Calculated properties

Within r2SCAN, Al on Si's site next to interstitial H in HfSiO4 (I41/amd) (charge 0) (remark: such values missed their lab check, which had only other elements) is found to have a Hf 4f initial-state CLS (binding-energy scale, perfect-crystal reference) of one atom at a distance of 2.7 Å from the defect centre of 0.02 eV, a Hf 4f initial-state CLS (binding-energy scale, perfect-crystal reference) of one atom at a distance of 3.0 Å from the defect centre of 0.13 eV, a Hf 4f initial-state CLS (binding-energy scale, perfect-crystal reference) of one atom at a distance of 3.6 Å from the defect centre of -0.23 eV, a Hf 4f initial-state CLS (binding-energy scale, perfect-crystal reference) of one atom at a distance of 3.8 Å from the defect centre of 0.06 eV and a Hf 4f initial-state CLS (binding-energy scale, perfect-crystal reference) of one atom at a distance of 4.4 Å from the defect centre of -0.26 eV.

The complex formed by an Al-on-Hf substitution and Cu in an interstitial position in m-HfO₂ (net charge +2 e) was studied in r2SCAN (remark: such values missed their lab check, which had only other elements), where its Hf 4f initial-state CLS (binding-energy scale, perfect-crystal reference) of one atom at a distance of 3.2 Å from the defect centre equals 0.37 eV, its Hf 4f initial-state CLS (binding-energy scale, perfect-crystal reference) of one atom at a distance of 3.3 Å from the defect centre equals 0.72 eV, its Hf 4f initial-state CLS (binding-energy scale, perfect-crystal reference) of one atom at a distance of 3.6 Å from the defect centre equals 0.58 eV, its Hf 4f initial-state CLS (binding-energy scale, perfect-crystal reference) of one atom at a distance of 3.9 Å from the defect centre equals 0.58 eV and its Hf 4f initial-state CLS (binding-energy scale, perfect-crystal reference) of one atom at a distance of 4.3 Å from the defect centre equals 0.26 eV.